r2SCAN+rVV10 gives Si0.53Al0.47O1.24N0.35 glass (remark: a learned potential made the glass) a Cahill-Pohl minimum thermal conductivity at 300 K of 1.3 W/(m·K), a high-temperature limit of the Cahill-Pohl minimum thermal conductivity of 1.7 W/(m·K), a longitudinal acoustic velocity of 7.49 km s⁻¹ and a transverse elastic wave velocity of 4.22 km s⁻¹.
r2SCAN+rVV10 predicts that 56HfO2-29.7SiO2-14.3La2O3 glass (mol%) (remark: a learned potential made the glass) has a Cahill-Pohl minimum thermal conductivity at 300 K of 0.85 W/(m·K), a high-temperature limit of the Cahill-Pohl minimum thermal conductivity of 0.93 W/(m·K), a longitudinal acoustic velocity of 4.66 km s⁻¹ and a transverse elastic wave velocity of 2.40 km s⁻¹.
r2SCAN+rVV10 predicts that Si0.73Al0.27O1.356N0.339 glass (remark: a learned potential made the glass) has a Cahill-Pohl minimum thermal conductivity at 300 K of 1.3 W/(m·K), a high-temperature limit of the Cahill-Pohl minimum thermal conductivity of 1.6 W/(m·K), a longitudinal acoustic velocity of 7.34 km s⁻¹ and a transverse elastic wave velocity of 4.26 km s⁻¹.
r2SCAN+rVV10 predicts that Ge44As24Se32 glass (remark: a learned potential made the glass; its conductivities tend to be high) has a Cahill-Pohl minimum thermal conductivity at 300 K of 0.41 W/(m·K), a high-temperature limit of the Cahill-Pohl minimum thermal conductivity of 0.43 W/(m·K), a longitudinal acoustic velocity of 3.13 km s⁻¹ and a transverse elastic wave velocity of 1.77 km s⁻¹.
r2SCAN+rVV10 gives La0.66Al0.34O1.167N0.222 glass (remark: a learned potential made the glass) a Cahill-Pohl minimum thermal conductivity at 300 K of 0.81 W/(m·K), a high-temperature limit of the Cahill-Pohl minimum thermal conductivity of 0.89 W/(m·K), a longitudinal acoustic velocity of 4.94 km s⁻¹ and a transverse elastic wave velocity of 2.50 km s⁻¹.
r2SCAN+rVV10 gives C74H26 glass (1.792 g/cm3) (remark: a learned potential made the glass) a Cahill-Pohl minimum thermal conductivity at 300 K of 1.7 W/(m·K), a high-temperature limit of the Cahill-Pohl minimum thermal conductivity of 2.6 W/(m·K), a longitudinal acoustic velocity of 9.06 km s⁻¹ and a transverse elastic wave velocity of 5.21 km s⁻¹.
r2SCAN+rVV10 predicts that amorphous Si95Sr5 oxynitride with 93% N (remark: a learned potential made the glass) has a Cahill-Pohl minimum thermal conductivity at 300 K of 1.5 W/(m·K), a high-temperature limit of the Cahill-Pohl minimum thermal conductivity of 2.2 W/(m·K), a longitudinal acoustic velocity of 9.48 km s⁻¹ and a transverse elastic wave velocity of 5.48 km s⁻¹.
r2SCAN+rVV10 gives amorphous Ta82Zr10Si8 oxide (remark: a learned potential made the glass) a Cahill-Pohl minimum thermal conductivity at 300 K of 0.74 W/(m·K), a high-temperature limit of the Cahill-Pohl minimum thermal conductivity of 0.79 W/(m·K), a longitudinal acoustic velocity of 3.84 km s⁻¹ and a transverse elastic wave velocity of 2.21 km s⁻¹.